Q: What does r2SCAN+rVV10 give for a surface Hf atom (bonded to 6 O, and to N of the adsorbate; 1.5 Å below the adsorbate-free surface's top heavy atom; one of 2 alike) beside intact adsorbed Sn(NMe2)4 on hydroxylated m-HfO₂(1̄11) slab with 2.3 singly coordinated and 2.3 bridge-bonded OH groups per nm² of surface (coverage 0.76 × 10¹⁴ cm⁻²) (remark: at best metastable, as a reacted form is lower)?
A: The shortest bond length Hf-O is 2.05 Å, the longest bond length Hf-O is 2.19 Å and the bond length Hf-N (to the adsorbate) is 2.38 Å.